Calculated properties

PET-MAD-S 1.6 (machine-learned potential) run on GaTi in Amm2, #38 finished: energy relative to the P4/mmm structure = 73.86 meV/atom
HSEsol run on Au₃Ni in I4/mmm, #139 (remark: doubtful: it includes the strain energy of another functional's geometry) finished: energy relative to the P4/mmm structure = 38.29 meV/atom
DFT-LDA run on PtTa in P4/nmm, #129 (remark: doubtful: it includes the strain energy of another functional's geometry) finished: energy relative to the P4/mmm structure = 61.68 meV/atom
EAM (force field) run on AlCuPt₂ in Fm-3m, #225 finished: energy relative to the P4/mmm structure = 94.38 meV/atom
DFT-LDA run on HfN₂Sc in P6₃/mmc, #194 (remark: doubtful: it includes the strain energy of another functional's geometry) finished: energy relative to the P4/mmm structure = 85.72 meV/atom
HSE run on Cu₂NiPt in I4/mmm, #139 (remark: doubtful: it includes the strain energy of another functional's geometry) finished: energy relative to the P4/mmm structure = 9.49 meV/atom
DFT-LDA run on TaRh in Cmcm (remark: doubtful: it includes the strain energy of another functional's geometry) finished: energy relative to the P4/mmm structure = 44.99 meV/atom
DFT-LDA run on AlCuNi₂ in Fm-3m, #225 (remark: doubtful: it includes the strain energy of another functional's geometry) finished: energy relative to the P4/mmm structure = 32.72 meV/atom
HSE run on Ta3Ru in Fm-3m (remark: doubtful: it includes the strain energy of another functional's geometry) finished: energy relative to the P4/mmm structure = 112.0 meV/atom
r²SCAN run on ordered Sr₀.₅Ca₀.₅Te in R-3m, #166 finished: energy relative to the P4/mmm structure = -14.91 meV/atom
HISS run on Nb3Ru in Pm-3n (remark: doubtful: it includes the strain energy of another functional's geometry) finished: energy relative to the P4/mmm structure = 38.34 meV/atom